First-principles data

compound; space group; method; result
Rh3Zn2Sn; P-3m1; r2SCAN; "⟨q_Bader⟩(Rh) -0.60 e; ⟨q_Bader⟩(Zn) 0.49 e; ⟨q_Bader⟩(Sn) 0.81 e"
WSnCu6S8; F-43m, cubic; r2SCAN; "⟨q_Bader⟩(Cu) 0.54 e; ⟨q_Bader⟩(Sn) 1.53 e; ⟨q_Bader⟩(W) 1.54 e; ⟨q_Bader⟩(S) -0.79 e"
LiTlZnBr4; P21/m; r²SCAN+rVV10; "⟨q_Bader⟩(Li) 0.90 e; ⟨q_Bader⟩(Tl) 0.73 e; ⟨q_Bader⟩(Zn) 1.01 e; ⟨q_Bader⟩(Br) -0.66 e"
Ru3Nb2Ta; Pmma, orthorhombic; r2SCAN; "⟨q_Bader⟩(Ta) 1.30 e; ⟨q_Bader⟩(Nb) 1.09 e; ⟨q_Bader⟩(Ru) -1.16 e"
manganese tetraboride; Immm, orthorhombic; r2SCAN; "⟨q_Bader⟩(Mn) 0.77 e; ⟨q_Bader⟩(B) -0.19 e"
Tl3Ho5; P63/mcm, hexagonal; r2SCAN; "⟨q_Bader⟩(Ho) 1.25 e; ⟨q_Bader⟩(Tl) -2.08 e"
AuNi4Pu; F-43m, cubic; r2SCAN; "⟨q_Bader⟩(Pu) 1.39 e; ⟨q_Bader⟩(Ni) -0.19 e; ⟨q_Bader⟩(Au) -0.64 e"
Ga3ScCa; Cmcm, orthorhombic; r2SCAN; "⟨q_Bader⟩(Ca) 1.37 e; ⟨q_Bader⟩(Sc) 1.50 e; ⟨q_Bader⟩(Ga) -0.95 e"
RhLaGeO; P4/nmm, tetragonal; r2SCAN; "⟨q_Bader⟩(La) 2.00 e; ⟨q_Bader⟩(Rh) -0.56 e; ⟨q_Bader⟩(Ge) -0.09 e; ⟨q_Bader⟩(O) -1.35 e"
AgNa3Cl6; P21/c, monoclinic; r²SCAN+rVV10; "⟨q_Bader⟩(Na) 0.89 e; ⟨q_Bader⟩(Ag) 0.94 e; ⟨q_Bader⟩(Cl) -0.60 e"
RuVTa2; P4/mmm, tetragonal; r2SCAN; "⟨q_Bader⟩(Ta) 0.57 e; ⟨q_Bader⟩(V) 0.40 e; ⟨q_Bader⟩(Ru) -1.54 e"
ULaK2Te4; P2/m, monoclinic; r²SCAN+rVV10; "⟨q_Bader⟩(K) 0.80 e; ⟨q_Bader⟩(La) 1.75 e; ⟨q_Bader⟩(U) 1.73 e; ⟨q_Bader⟩(Te) -1.27 e"
GaTiCo2; P4/mmm, tetragonal; r2SCAN; "⟨q_Bader⟩(Co) -0.71 e; ⟨q_Bader⟩(Ti) 1.36 e; ⟨q_Bader⟩(Ga) 0.06 e"
C10H14Cd2Cl4CuN4O8; P-1, triclinic; r²SCAN+rVV10; "⟨q_Bader⟩(Cu) 1.23 e; ⟨q_Bader⟩(Cd) 1.25 e; ⟨q_Bader⟩(C) 0.82 e; ⟨q_Bader⟩(O) -1.24 e; ⟨q_Bader⟩(N) -1.30 e; ⟨q_Bader⟩(H) 0.42 e"
tetragonal hafnium oxide; -; r2SCAN; "⟨q_Bader⟩(Hf) 2.74 e; ⟨q_Bader⟩(O) -1.37 e"
C20H20Cu5N6O14; P-1, triclinic; r²SCAN+rVV10; "⟨q_Bader⟩(Cu) 1.21 e; ⟨q_Bader⟩(C) 0.42 e; ⟨q_Bader⟩(O) -1.22 e; ⟨q_Bader⟩(N) -0.56 e; ⟨q_Bader⟩(H) 0.29 e"
AlAm2H7; C2/c, monoclinic; r2SCAN; "⟨q_Bader⟩(Am) 1.39 e; ⟨q_Bader⟩(Al) 2.32 e; ⟨q_Bader⟩(H) -0.73 e"
MnSrTlCl5; C2/c, monoclinic; r²SCAN+U+rVV10; "⟨q_Bader⟩(Tl) 0.79 e; ⟨q_Bader⟩(Sr) 1.63 e; ⟨q_Bader⟩(Mn) 1.42 e; ⟨q_Bader⟩(Cl) -0.77 e"
YBSe3; P21/c, monoclinic; r2SCAN; "⟨q_Bader⟩(Y) 1.99 e; ⟨q_Bader⟩(B) 0.90 e; ⟨q_Bader⟩(Se) -0.96 e"
TiUK2N4; P2/m, monoclinic; r2SCAN; "⟨q_Bader⟩(K) 0.78 e; ⟨q_Bader⟩(U) 2.48 e; ⟨q_Bader⟩(Ti) 2.07 e; ⟨q_Bader⟩(N) -1.53 e"
Na3RhCl6; P-31c; r2SCAN; "⟨q_Bader⟩(Na) 0.89 e; ⟨q_Bader⟩(Rh) 1.03 e; ⟨q_Bader⟩(Cl) -0.62 e"
Ce3Ga; Pm-3m; r2SCAN; "⟨q_Bader⟩(Ce) 0.50 e; ⟨q_Bader⟩(Ga) -1.49 e"
Ba6Sn2NF; Fm-3m; r²SCAN+rVV10; "⟨q_Bader⟩(Ba) 1.18 e; ⟨q_Bader⟩(Sn) -2.17 e; ⟨q_Bader⟩(N) -1.86 e; ⟨q_Bader⟩(F) -0.90 e"
nickel dicyanamide; P42/mnm, tetragonal; r2SCAN; "⟨q_Bader⟩(Ni) 1.37 e; ⟨q_Bader⟩(C) 1.78 e; ⟨q_Bader⟩(N) -1.42 e"
Sc8CAs3Se4; R-3m, rhombohedral; r2SCAN; "⟨q_Bader⟩(Sc) 1.67 e; ⟨q_Bader⟩(C) -2.29 e; ⟨q_Bader⟩(As) -1.79 e; ⟨q_Bader⟩(Se) -1.42 e"
AuAgSc2; P4/mmm, tetragonal; r2SCAN; "⟨q_Bader⟩(Sc) 1.61 e; ⟨q_Bader⟩(Ag) -1.35 e; ⟨q_Bader⟩(Au) -1.86 e"
NbSnF6; C2/m, monoclinic; r2SCAN; "⟨q_Bader⟩(Sn) 1.74 e; ⟨q_Bader⟩(Nb) 2.74 e; ⟨q_Bader⟩(F) -0.75 e"
Ga8Co4Sc; I4/mmm, tetragonal; r2SCAN; "⟨q_Bader⟩(Sc) 1.55 e; ⟨q_Bader⟩(Co) -0.40 e; ⟨q_Bader⟩(Ga) 0.01 e"
TlKFr2Br6; Fm-3m, cubic; r²SCAN+rVV10; "⟨q_Bader⟩(Fr) 0.88 e; ⟨q_Bader⟩(K) 0.82 e; ⟨q_Bader⟩(Tl) 1.20 e; ⟨q_Bader⟩(Br) -0.63 e"
Ag8Pd4Sr; I4/mmm, tetragonal; r2SCAN; "⟨q_Bader⟩(Sr) 1.46 e; ⟨q_Bader⟩(Pd) -0.33 e; ⟨q_Bader⟩(Ag) -0.02 e"
AlPO4; I-4; r2SCAN; "⟨q_Bader⟩(Al) 2.60 e; ⟨q_Bader⟩(P) 3.95 e; ⟨q_Bader⟩(O) -1.64 e"
Y2LaC6; C2/m, monoclinic; r2SCAN; "⟨q_Bader⟩(La) 1.79 e; ⟨q_Bader⟩(Y) 1.98 e; ⟨q_Bader⟩(C) -0.96 e"